Simulation summary

- ZrV2 in P63/mmc: PBE theoretical density 6.46 g cm⁻³, cohesive energy (E_coh) 5.63 eV per atom, electronic density of states at the Fermi level N(E_F) 1.72 per eV per atom [experiment: ZrV2 (Fd-3m): density = 6.4 g/cm³]
- Ba2Cu3O4Cl2 in I4/mmm: r2SCAN theoretical density 4.66 g cm⁻³, signed distance to the hull of all other phases (positive above) -2 meV/atom, cohesive energy (E_coh) 4.48 eV per atom
- RbBaBi in P6_3/mmc, no. 194: r2SCAN+rVV10 theoretical density 5.77 g cm⁻³, signed distance to the hull of all other phases (positive above) -63 meV/atom, cohesive energy (E_coh) 2.80 eV per atom
- Sr2VSb3O12 in P2, no. 3, non-spin-polarized: r2SCAN+U theoretical density 5.12 g cm⁻³
- FeCoB in P4/mbm, no. 127: r2SCAN theoretical density 7.84 g cm⁻³, signed distance to the hull of all other phases (positive above) 47 meV/atom, cohesive energy (E_coh) 5.40 eV per atom, electronic density of states at the Fermi level N(E_F) 0.68 per eV per atom
- K2AgAsBr6 in Fm-3m, no. 225: r2SCAN+rVV10 theoretical density 3.97 g cm⁻³, signed distance to the hull of all other phases (positive above) 36 meV/atom, cohesive energy (E_coh) 2.74 eV per atom
- LiGaCrVO7 in P1, no. 1: r2SCAN+U theoretical density 3.83 g cm⁻³
- PbTi(AsO4)2 in C2/m, no. 12: r2SCAN theoretical density 5.26 g cm⁻³, signed distance to the hull of all other phases (positive above) 6 meV/atom, cohesive energy (E_coh) 4.87 eV per atom
- BaMn2H2 in C2/m, no. 12: r2SCAN theoretical density 4.63 g cm⁻³, cohesive energy (E_coh) 2.54 eV per atom, electronic density of states at the Fermi level N(E_F) 0.358 per eV per atom
- double perovskite barium zinc tungstate: PBEsol theoretical density 7.81 g cm⁻³
- Eu2HfO5 in Cc: r2SCAN theoretical density 8.24 g cm⁻³, signed distance to the hull of all other phases (positive above) 51 meV/atom, cohesive energy (E_coh) 6.49 eV per atom
- Cr3CNCl2 in R3m, no. 160: r2SCAN+rVV10 theoretical density 4.65 g cm⁻³, signed distance to the hull of all other phases (positive above) 68 meV/atom, cohesive energy (E_coh) 4.60 eV per atom
- SrLaFeO3 in R-3m, no. 166: r2SCAN+U theoretical density 5.14 g cm⁻³
- CaSn(BO3)2 in P-31c: r2SCAN theoretical density 4.15 g cm⁻³, signed distance to the hull of all other phases (positive above) 5 meV/atom, cohesive energy (E_coh) 6.10 eV per atom [experiment: CaSn(BO3)2 (nordenskiöldine, dolomite type, R-3): density = 4.2 g/cm³ (natural mineral)]
- AcCdInO4 in Pca2_1, no. 29: r2SCAN theoretical density 8.32 g cm⁻³, signed distance to the hull of all other phases (positive above) 81 meV/atom, cohesive energy (E_coh) 4.89 eV per atom
- rock-salt zirconium(III) nitride in Fm-3m, no. 225: PBE theoretical density 7.21 g cm⁻³, signed distance to the hull of all other phases (positive above) -243 meV/atom, cohesive energy (E_coh) 7.47 eV per atom, electronic density of states at the Fermi level N(E_F) 0.34 per eV per atom [experiment: density = 7.09 g/cm³ (cubic, 298 K), cohesive energy = 7.25 eV per atom (NaCl type)]